Formula	Case	Theory	Remark	Result
2D MoS2 (one layer) with added Cl at 2.9 nm⁻²	recoil ejection of Cl from the surface, Cl sitting 4.29 Å below the top atom, 2-fold coordinated to substrate Mo, one run after a 4.789 eV kick straight out along the normal, lateral cell area 1.40 nm², 0 K	r²SCAN molecular dynamics	-	kinetic energy of the Cl along the normal (at 125.3 fs) 0.53 eV; kinetic energy of the Cl along the normal (at 159.27 fs) 0.42 eV; kinetic energy of the Cl along the normal (at 193.25 fs) 0.36 eV; kinetic energy of the Cl along the normal (at 227.22 fs) 0.33 eV; kinetic energy of the Cl along the normal (at 265.44 fs) 0.29 eV; kinetic energy of the Cl along the normal (at 307.9 fs) 0.27 eV
OH-covered amorphous HfO2 (6.7 nm⁻²) whose OH was then replaced by Cl at 1.7 nm⁻²	recoil ejection of Cl from the surface, Cl sitting 2.32 Å below the top atom, 2-fold coordinated to substrate Hf, one run after a 6.859 eV kick straight out along the normal, lateral cell area 1.19 nm², 0 K	r²SCAN molecular dynamics	a learned potential made the glass	kinetic energy of the Cl along the normal (at 71.74 fs) 2.77 eV